DFT results

1. O vacancy near the amorphous-Al2O3/bixbyite-In2O3(001) interface, 4.7 Å into the bixbyite In2O3 from interface 1, total charge 0, reaction: the O vacancy + H2 → 2 H on its cations: r2SCAN + harmonic transition-state theory (remark: one path at one site in one model; an end point may not be fully relaxed; only H's modes are counted; no tunnelling; not checked against measurements) reverse H/D kinetic isotope effect at 125 °C 2.1, reverse H/D kinetic isotope effect at 400 °C 1.7
2. interstitial O at the coincidence interface of C54 TiSi2(001) with Ta-terminated WC-type TaN(0001), one solute atom per 1.38 nm², matched at 7:19 surface cells, rotated by 4.2°, TaN strained by -1.2% and -1.8%, with a the shortest axis and c the longest: r2SCAN (remark: not checked against measurements; an idealized interface, with no sites tried inside the TaN; the host has moments that may be an artifact; the conductor would break within itself first) bulk-to-free-surface segregation energy of an interstitial solute, bulk TiSi2 to TaN fracture surface (negative ⇒ segregation favoured) -4.56 eV
3. amorphous InGaZnO4 (cooled at 270 K/ps), O atom (of a hydroxyl; neighbours Ga at 2.02 Å (which has 5 O), Zn at 2.07 Å (5 O), In at 2.23 Å (5 O); H at 0.974 Å; 0.97 Å from the defect) at interstitial H (charge +1; as a hydroxyl; nearest metals Zn at 2.6 Å, Ga at 2.7 Å, In at 2.7 Å, Zn at 2.7 Å and Zn at 2.8 Å): r2SCAN with a full core hole (remark: such values missed their lab check; a learned potential made the glass) ΔE_onset (O K-edge XAS, relative to the same atom without the defect) 1.91 eV, O K-edge XAS spectral centroid relative to that of the same atom in the absence of the defect 1.26 eV
4. Mo in the Σ5 (001) twist grain boundary of FCC Rh, substituting on the most open Rh site, one solute atom per 0.72 nm²: r2SCAN (remark: this method missed its lab check) energy of the segregated solute minus that of the solute on a substitutional site in bulk Rh 0.31 eV
5. isolated neutral Se–Cs atom pair, lowest electronic state found, positive if the Cs end is positive: scalar-relativistic r2SCAN dipole moment at a separation of 0.3 Å -0.43 D, dipole moment at a separation of 0.35 Å -1.26 D, dipole moment at a separation of 0.4 Å -1.01 D, dipole moment at a separation of 0.45 Å -2.03 D, dipole moment at a separation of 0.5 Å -0.18 D, dipole moment at a separation of 0.6 Å 0.25 D
6. La/Nb co-doped orthorhombic Pbcn HfO2 with 6.25% La and 6.25% Nb on the cation sites, stress-free, one quasi-random Hf28La2Nb2O64 cell: r2SCAN (remark: not checked against measurements) shortest pseudocubic lattice parameter 4.952 angstrom, intermediate axis length of the pseudocubic unit cell 5.236 angstrom, longest pseudocubic lattice constant 5.748 angstrom
7. monoclinic HfO2 (space group P21/c), La_Hf, charge +2, spin 3/2, about C1 symmetry, nucleus: O with 1 O at 2.09 Å and 4 Hf at 2.20 to 2.45 Å, 7.0 Å from the atom with the most spin: PBEsol on HSE06 geometries (remark: a lower, rearranged state exists) a_iso(¹⁷O) -17.5 MHz, ¹⁷O anisotropic HFCC A_aniso (A∥ = A_iso + 2A_aniso) -20.3 MHz, ¹⁷O quadrupolar coupling constant C_Q -5.64 MHz, net spin within the atom's Voronoi cell 0.388 electrons
8. H2 on AlN(0001), top Al atoms three-quarters NH2-terminated and one-quarter NH3-terminated, coverage 1.00 per nm², intact: HSE06-D3//r2SCAN+rVV10 (remark: not checked against measurements; the slab has an unscreened polarization field) adsorption energy (negative if bound) -0.07 eV
9. In-Ga-Zn oxide (amorphous, 2:2:1 metal atomic ratio), O atom (neighbours Zn at 1.89 Å (which has 4 O), In at 2.05 Å (5 O), In at 2.07 Å (6 O)), defect-free, quenched sample 2, 1 eV broadening, energy scale calibrated to ZnO's measured peak: r2SCAN with a full core hole (remark: not checked against measurements; a learned potential made the glass) X-ray absorption cross-section σ at O K-edge peak 1 of 5 0.58 Mb, maximum cross-section σ_max of O K-edge absorption peak 2 of 5 0.76 Mb, absolute height of the 3rd of 5 oxygen K-edge absorption peaks 0.84 Mb, absolute height of the 4th of 5 oxygen K-edge XAS peaks 0.76 Mb, absolute height of the 5th of 5 oxygen K-edge XAS peaks 0.57 Mb
10. H2S/InP(110) adsorption system with a bare substrate, coverage 0.68 per nm², intact: RPA@PBEsol//r2SCAN+rVV10 (remark: this method missed its lab check) adsorption energy (negative if bound) -0.66 eV
11. the gas-phase ion-pair formation e⁻ + GaMe(OAc) → Ga(OAc)⁺ + CH3⁻ + e⁻: ωB97M-V//ωB97X-D3(BJ) (remark: not checked against measurements) thermochemical threshold E_th(0 K) 9.94 eV
12. amorphous SiO2 surface bearing 4.1 OH groups per nm², reaction O-[C3H9Si]* + MoOF4 → O-MoOF3* + [C3H9Si]F at a full inhibitor layer of (dimethylamino)trimethylsilane (bound by SiMe3(NMe2) + H* → SiC3H9* + C2H7N; 2.8 per nm²), less one molecule per cell,, 1.45 nm² cell: r2SCAN+rVV10 (remark: not checked against measurements; one patch of a glass that a learned potential made; the slab has a lower form) ΔE_TS (vs. separated reactants) 0.71 eV, energy barrier with respect to the adsorbed state 1.55 eV, reaction energy from the separated reactants to the adsorbed products -0.82 eV, reaction energy between isolated reactants and isolated products -0.51 eV
13. cyclo[C(CH2CH3)(SiH3)CHCHCHCH] on Ni-terminated δ-Ni2Si(100) (axes b < a < c): detailed balance with unit sticking on rev-vdW-DF2 (remark: this method missed its lab check on binding energies) lg(k_des/s⁻¹) at T = 200 °C -12.8, lg(k_des/s⁻¹) at T = 300 °C -7.1, lg(k_des/s⁻¹) at T = 400 °C -3.1
14. PH3 adsorbed on bare NiSi(010), in the setting Pnma, whose b is the shortest axis, coverage 0.89 per nm², intact: RPBE (remark: the thin slab distorts; the surface is metastable, as it has a lower form; at best metastable, as a reacted form is lower in r2SCAN+rVV10) min. d(P–Ni), adsorbate P to surface Ni 2.23 angstrom
15. interstitial H in amorphous In-Ga-Zn oxide (In:Ga:Zn = 2:1:3), mean over samples: HSE06 + transition-state theory with r2SCAN prefactors (remark: a learned potential made the glass; the activation energy is too high, to judge by measurements) diffusion activation energy of the defect (charge state +1, 100–400 °C) 1.30 eV
16. gaseous WOBr3, name: tribromooxotungsten: ωB97M-V without VV10//ωB97X-D3(BJ) permanent dipole moment 1.36 D
17. In-Ga-Zn oxide (amorphous, 2:1:1 metal atomic ratio), Ga atom (bonded to 5 O; 3.01 Å from the defect) at interstitial H (charge -1; as H on metal; nearest metals Ga at 1.8 Å, In at 2.1 Å, Zn at 2.6 Å, Zn at 2.7 Å and In at 3.0 Å): LAK on r2SCAN geometries (remark: such values missed their lab check; a learned potential made the glass; usually not the lowest form at this charge) gallium-71 quadrupolar coupling C_Q 15.4 MHz
18. Ge1 Sc1 (space group Cmcm), (001) top surface, current along [100], single crystal with fully diffuse surfaces: r2SCAN + a Boltzmann size-effect model (remark: not checked against measurements; its bulk resistivity comes from a calculation that missed its lab check) electrical resistivity as a 5 nm thin film at 295 K 162 μΩ·cm, electrical resistivity as a 10 nm thin film at 295 K 111 μΩ·cm, electrical resistivity as a 20 nm thin film at 295 K 85.0 μΩ·cm
19. ZrN (space group Fm-3m), randomly placed H atoms on N sites, 2.9 per 100 lattice sites, or 6% of the N sites: LDA on PBEsol geometries electronic density of states at the Fermi energy, N(E_F) 0.34 states/(eV atom)
20. single CO molecule on a suspended graphene membrane with one hydrogen-passivated pore (ten atoms of two fused rings removed, 8 edge sites, one H per site), at the transition state for passing through: r2SCAN+rVV10 (remark: within the noise) 4th highest harmonic vibrational frequency of the guest with the sheet fixed 91 1/cm, 5th highest harmonic vibrational frequency of the guest with the sheet fixed 30 1/cm, wavenumber of the imaginary mode along the path with the sheet atoms held in place 55 1/cm
21. rearranged bare (010)-oriented beta-Ga2O3 surface that has adsorbed 5.1 × 10¹⁴ HBr molecules/cm², removal of one surface atom as H2O(g), 1.37 nm² cell: RPBE//r2SCAN+rVV10 (remark: not checked against measurements; a rebuilt layer, which a real surface needn't reach; an upper bound) ΔE_removal at the most favorable site found, with any ligands drawn from the surface 1.19 eV
22. aqueous complexation reaction [Ga(H2O)6]³⁺ + F⁻ = [GaF(H2O)5]²⁺ + H2O: DLPNO-CCSD(T)/CBS//B3LYP-D4 plus ωB97M-V/SMD solvation with no outer waters (remark: the same calculation in ωB97M-V/SMD missed its lab check; the method's mean absolute error on like measurements is 9.5 log units) base-10 logarithm of the binding constant K at 25 °C 25.7
23. bare TiN(100), reaction [C5H4N]* + Ru(EtCp)2 → EtCp* + [C5H4N]Ru(EtCp)* (Ru(EtCp)2 = bis(ethylcyclopentadienyl)ruthenium) at a full inhibitor layer of pyridine (bound by pyridine → C5H4N* + ½ H2; 4.5 per nm²), less one molecule per cell,, 1.78 nm² cell, gas at 10 Pa: transition-state theory on rev-vdW-DF2//r2SCAN+rVV10 (remark: not checked against measurements; a structure isn't fully relaxed; from a constrained structure, not a true saddle; its electronic state is in doubt; with estimated vibrations) Arrhenius activation energy for reaction from the adsorbed state (250 °C) 6.02 eV, log10 of the first-order rate constant for reaction of the adsorbed species, in s⁻¹, at 250 °C -44.5
24. rutile-structured TiO2 with Ti-site Si substitution (1 in 8 f.u.), (110) film at +2% biaxial strain, space group P1, the ideal rutile cell's axes a ≤ b: LDA (remark: the same calculation in PBEsol on the r2SCAN+rVV10 structure missed its lab check; for one orientation of the dopants) clamped-ion permittivity ε_∞,a 6.82, ε^∞_bb 6.83, cc component of the high-frequency dielectric tensor ε_∞ 8.06